First-principles data

| Crystal | Symmetry | Theory | Remark | Result |
|---|---|---|---|---|
| RePt₂ (103) | I4/mmm | DFT (PBE) | - | WF 5.35 eV |
| Ba₃Ir₂Ga | P3̄1m | r2SCAN meta-GGA | - | mass per unit volume 7.69 g/cm^3; energy above the convex hull of competing phases 6 meV atom⁻¹; atomisation energy per atom 4.28 eV/atom; electronic density of states at the Fermi level N(EF) 0.61 per eV per atom |
| Cs2W2O7 | C2/c | r2SCAN meta-GGA | - | calculated Eg (direct) 5.04 eV |
| InSnF₃ | P3̄ | optB86b-vdW | - | enthalpy of formation -2.06 eV/atom |
| RuIrTlP₂ | I4̄m2 | a learned potential, which relaxed it where DFT didn't | - | V (MLIP-relaxed) 19.56 A^3/atom; energy of formation from structural optimisation using only a machine-learning force field -0.315 eV/atom; MLIP hull distance at the MLIP-optimized geometry 165 meV atom⁻¹ |
| LiLa₂Ru (331) | Fm3̄m | r²SCAN+rVV10 | - | E_surf 0.67 J m⁻² |
| strontium magnesium fluoride | Cmc2₁ | PET-MAD corrected by r²SCAN, by classical dynamics | an upper limit | base-10 logarithm of the fluorine tracer diffusion coefficient (or its upper limit) in the pristine crystal at 800 K from molecular dynamics using a DFT-corrected interatomic potential -8.56 cm²/s; log₁₀ σ_F (ionic, 800 K, perfect crystal, value or upper limit) -3.52 log₁₀ of S/cm |
| Rh₂Ga₃ | P3̄m1 | DFT (PBE) | - | enthalpy of formation -0.52 eV/atom |
| H₃C–Si–Si–OH surface dimer under −2% strain | - | r²SCAN ΔSCF with a full core hole | - | ΔEB(O 1s) 0.09 eV; Si 2p XPS shift of the left-hand atom 0.24 eV |
| LuYTi₄Si₂ | Amm2 | r2SCAN meta-GGA | - | net spin moment 0.00 Bohr magnetons per atom |
| crystal of SnS grown at anion share 1 and a temperature of 400 °C, with thallium doping of 10^18.53 per cm³ | - | VASP (PBEsol with hybrid band edges) | - | log₁₀ of the free-hole density nh in cm⁻³ 18.94; solute supersaturation Δμ -0.450 eV |
| KAuTe | P6₃/mmc | r²SCAN+rVV10 | - | enthalpy of formation -0.73 eV/atom |
| AlSi₃₄BC₃₄N₂ | P3m1 | r2SCAN meta-GGA | - | net spin moment 0.00 Bohr magnetons per atom |
| PbHg₃Si₂F₁₈ (011̄2) | P3̄ | HSE06, with the vacuum from r²SCAN+rVV10 | - | ionisation energy calculated with HSE06 10.80 eV; HSE06 electron affinity of the most stable surface 6.68 eV |
| rubidium calcium fluoride (210) | Pm3̄m | r2SCAN meta-GGA | - | E_surf 0.59 J m⁻² |
| NaLiMgS₂ | P3m1 | r²SCAN+U ΔSCF | - | Stokes shift of divalent europium 0.20 eV; Eu(II) 5d level depth ΔE below the host CB edge 0.52 eV |